{"formula": "a Si dangling bond (backed by three O) near the interface of SiO2 on Si(001) (model 3)", "case": "3.6 Å into the amorphous SiO2 from interface 2", "xc": "HISS", "remark": "one site in one model; shallow levels aren't counted", "thermodynamically stable charge state with the Fermi level at the Si valence band maximum [e]": 1, "thermodynamically stable charge state for EF at the Si CBM [e]": 0.00}
{"formula": "N-vacancy defect near the interface between Si3N4 and Si(001)", "case": "3.3 Å into the amorphous Si3N4 from interface 2, at a site bonded to 3 Si", "xc": "DFT-HSE06", "remark": "one site in one model; shallow levels aren't counted", "thermodynamically stable charge state with the Fermi level at the Si valence band maximum [e]": 0.00, "thermodynamically stable charge state for EF at the Si CBM [e]": -1}
{"formula": "an O vacancy with added N near the interface of HfO2 on Si(001)", "case": "0.3 Å into the amorphous HfO2 from interface 1, the upper (001) face of Si against HfO2", "xc": "DFT-r2SCAN", "remark": "one site in one model; shallow levels aren't counted; includes a wider rearrangement of the stack", "thermodynamically stable charge state with the Fermi level at the Si valence band maximum [e]": 1, "thermodynamically stable charge state for EF at the Si CBM [e]": -1}
{"formula": "interstitial H near the Al2O3/Si(001) interface", "case": "6.4 Å into the amorphous Al2O3 from interface 2, the lower (001) face of Si against Al2O3, bonded to 1 O at charge +1, bonded to 2 Al at charge -1", "xc": "TASK", "remark": "one site in one model; shallow levels aren't counted", "thermodynamically stable charge state with the Fermi level at the Si valence band maximum [e]": 1, "thermodynamically stable charge state for EF at the Si CBM [e]": -1}